First-principles data

Within r2SCAN+D4, orthorhombic SbOF in Pbcm, no. 57 is found to have an enthalpy of formation of -1.88 eV per atom.

Mg4Rh7P6 in Im-3m was studied in PBEsol, quasi-harmonic to first order, where its average linear thermal expansion coefficient from 300 to 1000 K calculated with PBEsol equals 10.9 ppm/°C, its mean linear thermal expansivity at 300 K calculated with the PBEsol functional equals 10.0 ppm/°C, its average Grüneisen parameter at 300 K (PBEsol) equals 1.89 and its isochoric thermal pressure coefficient at 300 K calculated with the PBEsol functional equals 5.01 MPa/K.

Within PBEsol, tetragonal ScPdH in P4/nmm, no. 129 is found to have a ρ of 6.79 g/cc and a DOS at EF of 0.36 per eV per atom.

Within HSE06, monoclinic LiAgAs2Te4 in P2_1/m, no. 11 is found to have a computed minimum direct band gap of 1.07 eV.

Within r2SCAN+rVV10, orthorhombic YGe3 in Cmcm, no. 63 is found to have a ρ of 6.23 g/cc, a cohesive energy of the solid of 4.64 eV per atom and a DOS at EF of 0.287 per eV per atom.

rhombohedral Ca2SBr2 in R-3m, no. 166 was studied in r2SCAN+rVV10, where its mean atomic volume equals 28.1 Å3/atom.

Within r2SCAN+rVV10, cubic K2TiBr6 in Fm-3m, no. 225 is found to have a magnetic moment of 0.00 μB/atom.

Within r2SCAN, hexagonal RbCd(CO3)F in P-6m2, no. 187 is found to have a ρ of 4.50 g/cc, a formation energy ΔEcp relative to the most competing phases of 43 meV atom⁻¹ and a cohesive energy of the solid of 4.58 eV per atom.